{"formula": "rhombohedral Sc₃MgRu₄", "sg": "R3̄m", "xc": "r²SCAN", "Drude plasma frequency [eV]": 4.28, "rms Fermi velocity ⟨v_F²⟩^(1/2) [×10⁵ m/s]": 3.55, "λ × ρ_0 [×10⁻¹⁶ Ω m²]": 10.9, "minimum plasma frequency [eV]": 4.10, "maximum plasma energy ħω_p [eV]": 4.37, "resistivity × MFP along the best axis [×10⁻¹⁶ Ω m²]": 10.6}
{"formula": "BaNi2Bi2", "sg": "I4/mmm", "xc": "r²SCAN", "Drude plasma frequency [eV]": 3.69, "rms Fermi velocity ⟨v_F²⟩^(1/2) [×10⁵ m/s]": 4.87, "λ × ρ_0 [×10⁻¹⁶ Ω m²]": 18.0, "minimum plasma frequency [eV]": 2.98, "maximum plasma energy ħω_p [eV]": 3.99, "resistivity × MFP along the best axis [×10⁻¹⁶ Ω m²]": 15.7}
{"formula": "SrNiIn", "sg": "Pnma", "xc": "r²SCAN", "Drude plasma frequency [eV]": 3.38, "rms Fermi velocity ⟨v_F²⟩^(1/2) [×10⁵ m/s]": 4.11, "λ × ρ_0 [×10⁻¹⁶ Ω m²]": 18.8, "minimum plasma frequency [eV]": 2.56, "maximum plasma energy ħω_p [eV]": 4.33, "resistivity × MFP along the best axis [×10⁻¹⁶ Ω m²]": 11.6}
{"formula": "Ba4Ag3Ga", "sg": "Pmm2", "xc": "r²SCAN", "Drude plasma frequency [eV]": 2.54, "rms Fermi velocity ⟨v_F²⟩^(1/2) [×10⁵ m/s]": 3.74, "λ × ρ_0 [×10⁻¹⁶ Ω m²]": 30.6, "minimum plasma frequency [eV]": 1.33, "maximum plasma energy ħω_p [eV]": 3.01, "resistivity × MFP along the best axis [×10⁻¹⁶ Ω m²]": 22.3}